DFT results

[optB88-vdW//rev-vdW-DF2] reaction Ru(Me-amd)(CO)2* → Ru(CO)2* + Me-amd* on Ru(10-11), Me-amd: N,N'-dimethylacetamidinate (remark: this method puts whole depositions too far uphill): ΔE_rxn (species adsorbed separately) = -0.34 eV
[DFT (r2SCAN)] bcc Mo(110) / B32 LiAl(110) junction, listed from the bottom up, matched at 4:1 surface cells, strained by up to 0.3%, close-packed rows parallel (remark: an idealized interface): areal Bader charge density of the bottom Mo = -4.4 e/nm², net charge per unit area of the upper LiAl from Bader analysis = 4.4 e/nm²
[DFT-PBEsol] fcc Ir Σ3 (55-1)/(117) [1-10] asymmetric tilt grain boundary (remark: not checked against measurements): work of separation = 5.35 J m-2
[rev-vdW-DF2] reaction Al(CH3CH(CH2)CH3)2(CH3)* → Al(CH3CH(CH2)CH3)(CH3)* + CH3CH(CH2)CH3* on Al-terminated Al3Ta(110) (remark: this method puts whole depositions too far uphill; a bond is so stretched that an adsorbate may be little more than its pieces): ΔE_rxn (species adsorbed separately) = 0.17 eV
[scalar-relativistic PBE0] an isolated pair of neutral Ge and W atoms, lowest electronic state found, classical scattering by the repulsive part of the potential, by centre-of-mass energy (remark: not checked against measurements): cross section for momentum transfer at an energy of 100 eV = 4.60 Å², cross section for momentum transfer at an energy of 300 eV = 2.94 Å², cross section for momentum transfer at an energy of 1000 eV = 1.66 Å², cross section for momentum transfer at an energy of 3000 eV = 0.938 Å²
[DD-r²SCAN] zincblende SiGe in F-43m, Si monovacancy next to Ga on the Si site, an ordered alloy, net spin 0 μB at charge +1 and 1 μB at charge 0 (remark: the same atoms are lower as another defect; such values missed their lab check): E_rel (q = +1, from the q = 0 geometry) = 0.11 eV, Huang-Rhys parameter for charge state +1, from the relaxed geometry of charge state 0 = 15, effective harmonic phonon energy of the q = +1 potential energy curve in the +1/0 configuration coordinate diagram = 7 meV, E_rel (q = 0, from the q = +1 geometry) = 0.10 eV, Huang-Rhys parameter for charge state 0, from the relaxed geometry of charge state +1 = 14, effective harmonic phonon energy of the q = 0 potential energy curve in the +1/0 configuration coordinate diagram = 7 meV
[r²SCAN+rVV10] Se-site Ge in free-standing 2H-MoSe2 single layer (remark: such values missed their lab check): (0/-) CTL above the VBM = 0.83 eV, (0/-) CTL below the CBM = 0.75 eV, ε(0/-1) vs. vacuum = -4.75 eV, (-/2-) CTL above the VBM = 1.94 eV, (-/2-) CTL below the CBM = -0.37 eV, ε(-1/-2) vs. vacuum = -3.64 eV
[LAK on r²SCAN geometries] a-InZnO (In:Zn = 1:1), O atom (bonded to 1 In and 3 Zn; 3.11 Å from the defect) at an O vacancy holding one H (charge -1; as H on metal; the missing O was bonded to 1 In and 3 Zn; nearest metals Zn at 1.8 Å, Zn at 2.1 Å, In at 2.2 Å, Zn at 2.4 Å and Zn at 3.3 Å) (remark: such values missed their lab check; a learned potential made the glass; it may ionize in a larger cell; metals trap two of the electrons, and in HSE06 such forms are almost never as stable as charge +1): ¹⁷O quadrupolar coupling constant C_Q = -1.33 MHz
[PBEsol ΔSCF on r²SCAN+rVV10 geometries] pristine monoclinic HfO2(-111), O atom (bonded to N, and to Hf of the surface) of intact adsorbed N2O, coverage 0.76 per nm² (remark: not checked against measurements; less sure, as electrons probably drifted into a level that the hole pulls down): ΔBE(O 1s) vs. O bonded to N in N2O(g) = -0.77 eV
[r²SCAN+rVV10] antipolar orthorhombic Pbca HfO2 with a silicon cation fraction of 6.25%, clamped to the polar phase's (001) plane at -3% biaxial strain, in its own lowest orientation, one quasi-random Hf30Si2O64 cell (remark: not checked against measurements): ΔE relative to the polar Pca2_1 film = -30.8 meV per formula unit
[r²SCAN+rVV10 with HSE06 band edges] 2H-tungsten disulphide in P63/mmc, P on the S site (remark: this method missed its lab check): most positive stable charge state = 0.00 e, q_min (lowest stable charge state) = -1 e
[DFT (r2SCAN)] amorphous InGaZnO4 of low density (5.53 g/cm³), 10 non-hydroxyl O atoms (those within 4 Å of the defect) at interstitial H (charge -1; as a hydroxyl; nearest metals In at 2.5 Å, Ga at 2.6 Å, In at 2.8 Å, In at 2.8 Å and Zn at 2.9 Å) (remark: not checked against measurements; a learned potential made the glass; it may ionize in a larger cell; metals trap two of the electrons, and in HSE06 such forms are almost never as stable as charge +1; without the cell's charged background, about 0.2 eV higher per unit of positive charge): mean O 1s binding energy shift in the initial-state approximation, relative to the same atoms without the defect = -0.15 eV